crystal & symmetry & theory & result \\
\hline
TiVCrMn & P4mm & r2SCAN & Mn 3d orbital occupancy per atom 5.8; Mn 3d-band center vs. E$_F$ (occupied states) -2.29 eV \\
Cs8 I2 O3 & C2/m & r²SCAN+rVV10 & Cs 5p orbital occupancy per atom 5.9; normalized first moment of the occupied Cs 5p projected density of states about the VBM -8.70 eV; O 2p orbital occupancy per atom 5.4; normalized first moment of the occupied O 2p projected density of states about the VBM -0.29 eV; I 5p orbital occupancy per atom 5.7; normalized first moment of the occupied I 5p projected density of states about the VBM -2.83 eV \\
Au3 In1 Y1 & Pmmn & r2SCAN & In 5p orbital occupancy per atom 2.4; In 5p-band center vs. E$_F$ (occupied states) -3.34 eV \\
Ba7 Ca2 Cr2 Mn3 O20 & C2/m & r²SCAN+U & Ba 5p orbital occupancy per atom 5.9; normalized first moment of the occupied Ba 5p projected density of states about the VBM -11.48 eV; Mn 3d orbital occupancy per atom 4.8; normalized first moment of the occupied Mn 3d projected density of states about the VBM -3.84 eV; Cr 3d orbital occupancy per atom 4.0; normalized first moment of the occupied Cr 3d projected density of states about the VBM -4.99 eV \\